DFT results

AsP5 in Cm, #8
functional: HSE06+D3
calculated energy gap: 0.8 eV

TaMoB, (001) film, about 8 Å thick (on the ordered crystal's own axes), with Ni for the outermost Mo
functional: HSE06
calculated energy gap: 0.0 eV

SrRu2GeAs in I4mm, #107
functional: HSE06
calculated energy gap: 0.0 eV

Li2PdI6 in P-31m, #162, 2D form, 2-layer stack
functional: mBEEF
calculated energy gap: 1.2 eV

CuSnSb in P3m1, #156
functional: HSE06
calculated energy gap: 0.0 eV

Sc2CuGa2 in C2/m, #12
functional: r²SCAN
calculated energy gap: 0.0 eV

(11-20) SrIr2CuGa4 surface in R-3m, #166, t_film = 4.2 Å
functional: HSE06
calculated energy gap: 0.0 eV

MnFePdNi in P3m1
functional: GGA-PBEsol
remark: doubtful
calculated energy gap: 0.0 eV

(11-20) YNi2CuGa4 surface in R-3m, #166, t_film = 10.1 Å
functional: HSEsol
calculated energy gap: 0.0 eV

Ta5Mo4Ni in P4/mmm, (110) surface, 9.0 Å film
functional: HSE12s
calculated energy gap: 0.0 eV

SbP3 in R3
functional: GGA-PBEsol
calculated energy gap: 0.6 eV

WReSe4 in Pmmn, #59, 2D form, 3-layer stack
functional: HSE06+D3(BJ)
calculated energy gap: 0.0 eV

CsKAs3 in Fmmm, #69
functional: TASK
calculated energy gap: 1.0 eV

(110) ThSi2-type YSi2 surface in I41/amd, #141, t_film = 5.5 Å
functional: HSE06
calculated energy gap: 0.0 eV
experiment: bulk YSi2 (phase not stated): band gap 0 eV (metallic, no gap)

(11-20) Co3NiAl3 surface in R3m, #160, t_film = 4.0 Å
functional: GGA-PBEsol
calculated energy gap: 0.0 eV

RbPtO6I in P312, (11-20) surface, 7.8 Å film
functional: HSE06
calculated energy gap: 2.1 eV

Rb3Ag3As2 in R-3m, #166
functional: HSE06
calculated energy gap: 2.0 eV

ZrTiSi in P4/nmm, (100) surface, 3.8 Å film
functional: WC
calculated energy gap: 0.0 eV

(101) AgCu5Zn4 surface in P4/mmm, #123, t_film = 11.4 Å
functional: r2SCAN+SOC
calculated energy gap: 0.0 eV

(0001) La2Pd6P surface in R-3m, #166, t_film = 5.7 Å
functional: HISS
calculated energy gap: 0.0 eV

(11-20) KRhSe2 surface in R3m, #160, t_film = 9.6 Å
functional: LDA
remark: doubtful: the gap is so narrow that the bands may be crossed or inverted
calculated energy gap: 0.0 eV

(100) ordered Rb0.5Li0.5Cl surface in P4/nmm, #129, t_film = 7.1 Å
functional: HSE12s
calculated energy gap: 6.0 eV

(11-20) ordered BaPd3Ga0.5Al0.5 surface in R-3, #148, t_film = 10.0 Å
functional: HISS
calculated energy gap: 0.0 eV

Zr2CrN3 in Immm, (010) surface, 9.0 Å film
functional: HSE06
calculated energy gap: 0.0 eV